According to EAM (force field), Ti2Ag3 (space group Cmcm) has a bulk modulus K of 112 GPa.

According to BEEF-vdW, Ag7Cu (space group Fm-3m) has a bulk modulus K of 80 GPa.

At the HSE06 level, FrRbMnF5 (space group Pmmm) shows a bulk modulus K of 21 GPa.

According to SevenNet-0 (machine-learned potential), TlPbBr3 (space group Pnma) has a bulk modulus K of 14 GPa.

According to PBEsol, Zn3Bi2 (space group P-3m1) has a bulk modulus K of 53 GPa.

At the PBEsol level, YAg2Ga2 (space group I4/mmm) (lattice fixed to that of YAg2Si2) shows a bulk modulus K of 127 GPa.

At the MACE-MPA-0 (machine-learned potential) level, CrPt6Pb (space group P4/mmm) shows a bulk modulus K of 201 GPa.

According to MACE-MPA-0 (machine-learned potential), ScS2 (space group C2/m) has a bulk modulus K of 72 GPa.

At the PBEsol level, Na2SrO2 (space group P-3m1) shows a bulk modulus K of 66 GPa.

According to PBEsol, Al2BiSbO8 (space group Immm) has a bulk modulus K of 198 GPa.

At the MACE-MPA-0 (machine-learned potential) level, MoCuCo (space group P21/m) shows a bulk modulus K of 202 GPa.

At the r2SCAN level, Co2MnAl4 (space group I4mm) (remark: not the ground state; doubtful) shows a bulk modulus K of 150 GPa.